DFT results

r2SCAN + SOC run on Ba2AgSbO6 (space group #87) (remark: The undoped crystal's own electrons and holes change the coefficient by 10 μV/K or more up to 10¹⁸ per cm³ at 600 K and up to 10²⁰ at 900 K, and the second set's often at heavier doping and lower temperature too. Those values, of which some even have their sign reversed, hang on the gap, and on giving electrons and holes the same relaxation time. r2SCAN usually makes a gap too narrow. HSE06 gives these bands a gap of 1.86 eV) finished: ratio of electrical conductivity to relaxation time at 600 K without doping = 0.0024 ×10¹⁸ per Ω m s, ratio of electrical conductivity to relaxation time at 900 K without doping = 0.086 ×10¹⁸ per Ω m s
r2SCAN + SOC run on SrBiO3 (space group P21/c) (remark: The undoped crystal's own electrons and holes change the coefficient by 10 μV/K or more up to 10¹⁸ per cm³ at 600 K and up to 10¹⁹ at 900 K, and the second set's often at heavier doping and lower temperature too. Those values, of which some even have their sign reversed, hang on the gap, and on giving electrons and holes the same relaxation time. r2SCAN usually makes a gap too narrow. HSE06 gives these bands a gap of 1.06 eV) finished: intrinsic electrical conductivity in the most conductive direction divided by the relaxation time at 600 K = 0.028 ×10¹⁸ per Ω m s, intrinsic electrical conductivity in the most conductive direction divided by the relaxation time at 900 K = 0.35 ×10¹⁸ per Ω m s, σ_2/τ (undoped, 600 K) = 0.025 ×10¹⁸ per Ω m s, σ_2/τ (undoped, 900 K) = 0.32 ×10¹⁸ per Ω m s, intrinsic conductivity per relaxation time σ/τ at 600 K along the least conductive axis = 0.015 ×10¹⁸ per Ω m s, intrinsic conductivity per relaxation time σ/τ at 900 K along the least conductive axis = 0.21 ×10¹⁸ per Ω m s
r2SCAN + SOC run on HgCd4O5 (space group C2/m) (remark: The undoped crystal's own electrons and holes change the coefficient by 10 μV/K or more up to 10²¹ per cm³ at 300 K, up to 10²¹ at 600 K and up to 10²¹ at 900 K, and the second set's often at heavier doping and lower temperature too. Those values hang on the overlap, and on giving electrons and holes the same relaxation time. r2SCAN can close a real gap) finished: intrinsic electrical conductivity in the most conductive direction divided by the relaxation time at 300 K = 19 ×10¹⁸ per Ω m s, intrinsic electrical conductivity in the most conductive direction divided by the relaxation time at 600 K = 23 ×10¹⁸ per Ω m s, intrinsic electrical conductivity in the most conductive direction divided by the relaxation time at 900 K = 27 ×10¹⁸ per Ω m s, σ_2/τ (undoped, 300 K) = 18 ×10¹⁸ per Ω m s, σ_2/τ (undoped, 600 K) = 22 ×10¹⁸ per Ω m s, σ_2/τ (undoped, 900 K) = 27 ×10¹⁸ per Ω m s
r2SCAN + SOC run on LuBiO4 (space group P2/c) (remark: The undoped crystal's own electrons and holes change the coefficient by 10 μV/K or more up to 10¹⁹ per cm³ at 900 K, and the second set's often at heavier doping and lower temperature too. Those values, of which some even have their sign reversed, hang on the gap, and on giving electrons and holes the same relaxation time. r2SCAN usually makes a gap too narrow. HSE06 gives these bands a gap of 2.06 eV) finished: intrinsic electrical conductivity in the most conductive direction divided by the relaxation time at 600 K = 0.0017 ×10¹⁸ per Ω m s, intrinsic electrical conductivity in the most conductive direction divided by the relaxation time at 900 K = 0.063 ×10¹⁸ per Ω m s, σ_2/τ (undoped, 600 K) = 0.0010 ×10¹⁸ per Ω m s, σ_2/τ (undoped, 900 K) = 0.038 ×10¹⁸ per Ω m s, intrinsic conductivity per relaxation time σ/τ at 600 K along the least conductive axis = 0.00097 ×10¹⁸ per Ω m s, intrinsic conductivity per relaxation time σ/τ at 900 K along the least conductive axis = 0.036 ×10¹⁸ per Ω m s
r2SCAN + SOC run on LaY3S6 (space group #11) finished: intrinsic electrical conductivity in the most conductive direction divided by the relaxation time at 900 K = 0.00099 ×10¹⁸ per Ω m s, σ_2/τ (undoped, 900 K) = 0.00086 ×10¹⁸ per Ω m s, intrinsic conductivity per relaxation time σ/τ at 900 K along the least conductive axis = 0.00042 ×10¹⁸ per Ω m s
r2SCAN + SOC run on HoBi2O4Br (space group #123) finished: ratio of electrical conductivity to relaxation time at 900 K without doping = 0.00029 ×10¹⁸ per Ω m s
HSE06 + SOC run on PdSb2 (space group Pa-3) finished: ratio of electrical conductivity to relaxation time at 300 K without doping = 160 ×10¹⁸ per Ω m s, ratio of electrical conductivity to relaxation time at 600 K without doping = 160 ×10¹⁸ per Ω m s, ratio of electrical conductivity to relaxation time at 900 K without doping = 170 ×10¹⁸ per Ω m s
r2SCAN + SOC run on Sr4Sn4O11 (space group #6) (remark: The undoped crystal's own electrons and holes change the coefficient by 10 μV/K or more up to 10¹⁹ per cm³ at 600 K and up to 10²⁰ at 900 K, and the second set's often at heavier doping and lower temperature too. Those values, of which some even have their sign reversed, hang on the gap, and on giving electrons and holes the same relaxation time. r2SCAN usually makes a gap too narrow. HSE06 gives these bands a gap of 0.64 eV) finished: intrinsic conductivity per relaxation time σ/τ at 300 K along the least conductive axis = 0.0034 ×10¹⁸ per Ω m s, intrinsic conductivity per relaxation time σ/τ at 600 K along the least conductive axis = 0.18 ×10¹⁸ per Ω m s, intrinsic conductivity per relaxation time σ/τ at 900 K along the least conductive axis = 0.82 ×10¹⁸ per Ω m s
HSE06 + SOC run on CdZnSeS (space group #156) finished: ratio of electrical conductivity to relaxation time at 900 K without doping = 0.00032 ×10¹⁸ per Ω m s
r2SCAN + SOC run on Y4C7 (space group P21/c) (remark: The undoped crystal's own electrons and holes change the coefficient by 10 μV/K or more up to 10¹⁹ per cm³ at 300 K, up to 10²⁰ at 600 K and up to 10²⁰ at 900 K, and the second set's often at heavier doping and lower temperature too. Those values, of which some even have their sign reversed, hang on the gap, and on giving electrons and holes the same relaxation time. r2SCAN usually makes a gap too narrow. HSE06 gives these bands a gap of 0.33 eV) finished: intrinsic conductivity per relaxation time σ/τ at 300 K along the least conductive axis = 0.071 ×10¹⁸ per Ω m s, intrinsic conductivity per relaxation time σ/τ at 600 K along the least conductive axis = 0.32 ×10¹⁸ per Ω m s, intrinsic conductivity per relaxation time σ/τ at 900 K along the least conductive axis = 0.82 ×10¹⁸ per Ω m s
r2SCAN + SOC run on Ca3AlAs3 (space group #62) (remark: The undoped crystal's own electrons and holes change the coefficient by 10 μV/K or more up to 10¹⁸ per cm³ at 900 K, and the second set's often at heavier doping and lower temperature too. Those values hang on the gap, and on giving electrons and holes the same relaxation time. r2SCAN usually makes a gap too narrow. HSE06 gives these bands a gap of 1.26 eV) finished: ratio of electrical conductivity to relaxation time at 600 K without doping = 0.00022 ×10¹⁸ per Ω m s, ratio of electrical conductivity to relaxation time at 900 K without doping = 0.012 ×10¹⁸ per Ω m s
HSE06 + SOC run on Sn3TeSeS (space group #11) finished: intrinsic electrical conductivity in the most conductive direction divided by the relaxation time at 300 K = 7.8e-05 ×10¹⁸ per Ω m s, intrinsic electrical conductivity in the most conductive direction divided by the relaxation time at 600 K = 0.037 ×10¹⁸ per Ω m s, intrinsic electrical conductivity in the most conductive direction divided by the relaxation time at 900 K = 0.36 ×10¹⁸ per Ω m s, σ_2/τ (undoped, 300 K) = 5.9e-05 ×10¹⁸ per Ω m s, σ_2/τ (undoped, 600 K) = 0.030 ×10¹⁸ per Ω m s, σ_2/τ (undoped, 900 K) = 0.30 ×10¹⁸ per Ω m s
HSE06 + SOC run on wurtzite boron phosphide finished: intrinsic a-axis conductivity normalised by the relaxation time τ at 900 K = 0.00018 ×10¹⁸ per Ω m s, c-axis electrical conductivity per relaxation time σ/τ of the undoped material at 900 K = 0.00017 ×10¹⁸ per Ω m s
HSE06 + SOC run on Ruddlesden–Popper Cs2SnI2Cl2 finished: ratio of electrical conductivity to relaxation time at 900 K without doping = 8.8e-05 ×10¹⁸ per Ω m s
r2SCAN + SOC run on Sr2HfS4 (space group #55) finished: ratio of electrical conductivity to relaxation time at 900 K without doping = 7.6e-05 ×10¹⁸ per Ω m s
r2SCAN + SOC run on Cu2ZnSiTe2Se2 (space group #42) (remark: The undoped crystal's own electrons and holes change the coefficient by 10 μV/K or more up to 10¹⁹ per cm³ at 600 K and up to 10¹⁹ at 900 K, and the second set's often at heavier doping and lower temperature too. Those values, of which some even have their sign reversed, hang on the gap, and on giving electrons and holes the same relaxation time. r2SCAN usually makes a gap too narrow. HSE06 gives these bands a gap of 0.85 eV) finished: ratio of electrical conductivity to relaxation time at 300 K without doping = 0.0030 ×10¹⁸ per Ω m s, ratio of electrical conductivity to relaxation time at 600 K without doping = 0.17 ×10¹⁸ per Ω m s, ratio of electrical conductivity to relaxation time at 900 K without doping = 0.95 ×10¹⁸ per Ω m s
r2SCAN + SOC run on Sr2GaGeN (space group P21/m) (remark: The undoped crystal's own electrons and holes change the coefficient by 10 μV/K or more up to 10¹⁸ per cm³ at 300 K, up to 10¹⁹ at 600 K and up to 10²⁰ at 900 K, and the second set's often at heavier doping and lower temperature too. Those values hang on the gap, and on giving electrons and holes the same relaxation time. r2SCAN usually makes a gap too narrow. HSE06 gives these bands a gap of 0.50 eV) finished: intrinsic electrical conductivity in the most conductive direction divided by the relaxation time at 300 K = 0.14 ×10¹⁸ per Ω m s, intrinsic electrical conductivity in the most conductive direction divided by the relaxation time at 600 K = 2.9 ×10¹⁸ per Ω m s, intrinsic electrical conductivity in the most conductive direction divided by the relaxation time at 900 K = 10 ×10¹⁸ per Ω m s, σ_2/τ (undoped, 300 K) = 0.028 ×10¹⁸ per Ω m s, σ_2/τ (undoped, 600 K) = 0.55 ×10¹⁸ per Ω m s, σ_2/τ (undoped, 900 K) = 1.7 ×10¹⁸ per Ω m s
r2SCAN + SOC run on AgCuHgSiSe4 (space group #82) (remark: The undoped crystal's own electrons and holes change the coefficient by 10 μV/K or more up to 10¹⁸ per cm³ at 300 K, up to 10¹⁹ at 600 K and up to 10²⁰ at 900 K, and the second set's often at heavier doping and lower temperature too. Those values, of which some even have their sign reversed, hang on the gap, and on giving electrons and holes the same relaxation time. r2SCAN usually makes a gap too narrow. HSE06 gives these bands a gap of 0.80 eV) finished: ratio of electrical conductivity to relaxation time at 300 K without doping = 0.076 ×10¹⁸ per Ω m s, ratio of electrical conductivity to relaxation time at 600 K without doping = 0.77 ×10¹⁸ per Ω m s, ratio of electrical conductivity to relaxation time at 900 K without doping = 2.2 ×10¹⁸ per Ω m s
HSE06 + SOC run on Sr6N2Te3 (space group #139) finished: ratio of electrical conductivity to relaxation time at 900 K without doping = 0.00048 ×10¹⁸ per Ω m s
r2SCAN + SOC run on HgGa4As4S (space group #160) (remark: The undoped crystal's own electrons and holes change the coefficient by 10 μV/K or more up to 10¹⁸ per cm³ at 900 K, and the second set's often at heavier doping and lower temperature too. Those values hang on the gap, and on giving electrons and holes the same relaxation time. r2SCAN usually makes a gap too narrow. HSE06 gives these bands a gap of 1.01 eV) finished: intrinsic a-axis conductivity normalised by the relaxation time τ at 300 K = 8e-06 ×10¹⁸ per Ω m s, intrinsic a-axis conductivity normalised by the relaxation time τ at 600 K = 0.0077 ×10¹⁸ per Ω m s, intrinsic a-axis conductivity normalised by the relaxation time τ at 900 K = 0.098 ×10¹⁸ per Ω m s, c-axis electrical conductivity per relaxation time σ/τ of the undoped material at 300 K = 6.1e-06 ×10¹⁸ per Ω m s, c-axis electrical conductivity per relaxation time σ/τ of the undoped material at 600 K = 0.0065 ×10¹⁸ per Ω m s, c-axis electrical conductivity per relaxation time σ/τ of the undoped material at 900 K = 0.087 ×10¹⁸ per Ω m s
r2SCAN + SOC run on Ag2Mg2TeO6 (space group C2/m) finished: intrinsic electrical conductivity in the most conductive direction divided by the relaxation time at 900 K = 0.00039 ×10¹⁸ per Ω m s, σ_2/τ (undoped, 900 K) = 0.00030 ×10¹⁸ per Ω m s, intrinsic conductivity per relaxation time σ/τ at 900 K along the least conductive axis = 0.00027 ×10¹⁸ per Ω m s
r2SCAN + SOC run on monoclinic cobalt diantimonide (remark: The undoped crystal's own electrons and holes change the coefficient by 10 μV/K or more up to 10²⁰ per cm³ at 300 K, up to 10²⁰ at 600 K and up to 10²¹ at 900 K, and the second set's often at heavier doping and lower temperature too. Those values, of which some even have their sign reversed, hang on the overlap, and on giving electrons and holes the same relaxation time. HSE06 gives these bands no gap) finished: ratio of electrical conductivity to relaxation time at 300 K without doping = 16 ×10¹⁸ per Ω m s, ratio of electrical conductivity to relaxation time at 600 K without doping = 25 ×10¹⁸ per Ω m s, ratio of electrical conductivity to relaxation time at 900 K without doping = 35 ×10¹⁸ per Ω m s
r2SCAN + SOC run on InGeTe3 (space group #162) (remark: The undoped crystal's own electrons and holes change the coefficient by 10 μV/K or more up to 10¹⁸ per cm³ at 600 K and up to 10¹⁹ at 900 K, and the second set's often at heavier doping and lower temperature too. Those values, of which some even have their sign reversed, hang on the gap, and on giving electrons and holes the same relaxation time. r2SCAN usually makes a gap too narrow. HSE06 gives these bands a gap of 0.78 eV) finished: intrinsic a-axis conductivity normalised by the relaxation time τ at 300 K = 6.4e-05 ×10¹⁸ per Ω m s, intrinsic a-axis conductivity normalised by the relaxation time τ at 600 K = 0.031 ×10¹⁸ per Ω m s, intrinsic a-axis conductivity normalised by the relaxation time τ at 900 K = 0.35 ×10¹⁸ per Ω m s, c-axis electrical conductivity per relaxation time σ/τ of the undoped material at 300 K = 3.1e-05 ×10¹⁸ per Ω m s, c-axis electrical conductivity per relaxation time σ/τ of the undoped material at 600 K = 0.023 ×10¹⁸ per Ω m s, c-axis electrical conductivity per relaxation time σ/τ of the undoped material at 900 K = 0.33 ×10¹⁸ per Ω m s
r2SCAN + SOC run on Ag2HgSnS4 (space group #121) (remark: The undoped crystal's own electrons and holes change the coefficient by 10 μV/K or more up to 10¹⁹ per cm³ at 600 K and up to 10²⁰ at 900 K, and the second set's often at heavier doping and lower temperature too. Those values, of which some even have their sign reversed, hang on the gap, and on giving electrons and holes the same relaxation time. r2SCAN usually makes a gap too narrow. HSE06 gives these bands a gap of 0.96 eV) finished: intrinsic a-axis conductivity normalised by the relaxation time τ at 300 K = 0.0060 ×10¹⁸ per Ω m s, intrinsic a-axis conductivity normalised by the relaxation time τ at 600 K = 0.26 ×10¹⁸ per Ω m s, intrinsic a-axis conductivity normalised by the relaxation time τ at 900 K = 1.1 ×10¹⁸ per Ω m s, c-axis electrical conductivity per relaxation time σ/τ of the undoped material at 300 K = 0.0046 ×10¹⁸ per Ω m s, c-axis electrical conductivity per relaxation time σ/τ of the undoped material at 600 K = 0.21 ×10¹⁸ per Ω m s, c-axis electrical conductivity per relaxation time σ/τ of the undoped material at 900 K = 0.94 ×10¹⁸ per Ω m s